formula; symmetry; case; theory; remark; result; expt.
TiGeO4; Cmmm; -; PBE; -; harmonic mean of the directional hole effective masses 1.767 m₀; -
SnSi4Ge4C; Cm; -; PBE; -; atomic volume 20.2 Å^3/atom; -
α-cristobalite SiO2; P41212; (001) surface, 6.9 Å film; LDA; -; "average distance from each atom to its closest neighbor 1.574 Å; z_max − z_min of the slab's atomic positions 5.612 Å; minimum distance between any two atoms 1.512 Å"; -
titanium monosilicide (TiSi); -; (100) surface slab, roughly 11 Å in thickness, outermost Ti sites occupied by Zr; LDA (VWN); doubtful; average DOS within approximately ±0.2 eV of the Fermi level 0.601 states/eV per atom; -
Co1 Fe2 Pt1; Pmmm; -; PBEsol; -; "average DOS within approximately ±0.2 eV of the Fermi level 1.016 states/eV per atom; average Fermi velocity 3.024 10⁵ m/s; electron spin polarization in an energy window around E_F -59.93 %; maximum local spin moment 2.685 μB"; -
Ge1 Ni1 Pt1 (100) surface; I-4m2; d_slab = 9.7 Å; PBE; -; average DOS within approximately ±0.2 eV of the Fermi level 0.550 states/eV per atom; -
orthorhombic ZnGeN2; Pna21; (100) surface, 11.0 Å film; PBE+D3(BJ); -; EA 4.48 eV; -
Co1 Ga1 N1 Zn2; P4/mmm; -; PBE; -; "a-axis lattice constant 4.268 Å; cell length c 3.688 Å; calculated density 6.758 g/cm3; average distance from each atom to its closest neighbor 2.155 Å; mean separation ⟨d⟩ between zinc and its 2 closest neighbors 2.134 Å"; -
CdZnPF; P-6m2; (11-20) surface, 4.0 Å film; LDA; -; surface energy σ 0.43 J/m²; -
AlB2P3; Cmc21; (110) surface, 5.2 Å film; PBE; -; computed E_gap 0.92 eV; -
tantalum monoboride (TaB); Cmcm; (001) surface, d_slab = 4.7 Å; r2SCAN; doubtful: it includes the strain energy of another functional's geometry; surface energy σ 3.62 J/m²; -
TiSn3S4Te4; C2/m; -; PBEsol; -; average DOS within approximately ±0.4 eV of the Fermi level 0.399 states/eV per atom; -
CrF3; R-3c; H substituting for F, 1 in 24; vdW-DF2; -; "computed maximum gap around the Fermi energy 0.898 eV; computed highest occupied to lowest unoccupied eigenvalue gap 0.898 eV"; -
alpha-boron; -; -; r2SCAN; -; "computed maximum gap around the Fermi energy 1.597 eV; computed highest occupied to lowest unoccupied eigenvalue gap 1.597 eV"; B (phase not stated): band gap = 1.55 eV (298 K)
Mg1 Pb1 Se1 Te1; R3m; V_{Se}[0] defect, 28 atoms per supercell; PBE; -; "average outward displacement of the defect's nearest neighbors 0.366 Å; maximum host-atom displacement 0.396 Å"; -
SnGeSeTe; P4mm; (110) surface, 8.9 Å film; PBE; -; EA 3.96 eV; -
Se4 Sn1 Ti1; P2/m; 2D sheet, 2L; r²SCAN+SOC; doubtful; DOS at E_F 0.214 states/eV per atom; -
Mo1 W3; Cmmm; -; LDA; -; E_f 0.00 eV per atom; -
Se1 Te4 Zn5 (11-20) surface; R3m; d_slab = 6.4 Å; r2SCAN; -; surface energy σ 0.33 J/m²; -
Ga3PAsSb; P3m1; (11-20) surface, 4.1 Å film; HSEsol; -; EA 3.57 eV; -
Nb1 S8 W3; Pmm2; V_{S}[0] defect (site 1 of 4), pure-element reservoirs, 24-atom supercell; revPBE; doubtful: it includes the strain energy of another functional's geometry; defect formation enthalpy ΔH_f 3.06 eV; -
InGaPAs; P1; -; PBEsol; -; "a-axis lattice constant 4.060 Å; b 6.725 Å; cell length c 10.74 Å"; -
rock-salt zirconium nitride (110) surface; Fm-3m; d_slab = 11.4 Å; PBE; -; WF 2.83 eV; ZrN (Fm-3m): work function = 3.9 eV
Br1 C2 I1 La2; -; 2D sheet; LDA; -; average DOS within approximately ±0.4 eV of the Fermi level 0.245 states/eV per atom; -
Al6 As3 P2 Sb1; Cm; -; PW91; -; harmonic mean of the directional hole effective masses 0.302 m₀; -
Ti3CN2; P-3m1; (10-10) surface, 10.5 Å film; PBEsol; -; WF 3.89 eV; -
Cd1 O4 Zn3; P-43m; -; PBE; doubtful: the gap is so narrow that the bands may be inverted; electron effective mass 0.06 m₀; -
WMoSe4; P-6m2; Fe substituting for Mo, 1 in 4; rev-vdW-DF2; -; "cell spin magnetic moment 2 μB; maximum local spin moment 1.881 μB"; -
Ge1 Pd2 Si1 (100) surface; Pmn21; d_slab = 6.9 Å; PBEsol; -; average DOS within approximately ±0.2 eV of the Fermi level 0.351 states/eV per atom; -
Cs2 Mn1 S2; Ibam; P_{S} defect, 12.5% P doping; PBEsol; -; "computed maximum gap around the Fermi energy 0.300 eV; computed highest occupied to lowest unoccupied eigenvalue gap 0.074 eV"; -
tetragonal diiron arsenide; P4/nmm; Ge_{As} defect, 25% Ge doping; PBE; -; "a-axis lattice constant 3.657 Å; cell length c 5.837 Å; average distance from the dopant site to its 9 nearest neighbors 2.504 Å; ΔV/V (per-atom volumes) 0.120 %"; -
MoFe2B4; Immm; (001) surface, 18.8 Å film; PBEsol; -; WF 4.68 eV; -